First-principles data

With r2SCAN, we obtain for tetragonal KNa2TaO4 (space group I-42m) a VB1–VB2 splitting of 0.00 eV.